First-principles data

MoCrAl2B2 (space group Amm2) was studied in r²SCAN, where its minimum B–B interatomic distance equals 1.76 angstrom, its closest Al–B contact distance equals 2.16 angstrom, its closest Cr–B contact distance equals 2.23 angstrom and its closest Mo–B contact distance equals 2.31 angstrom.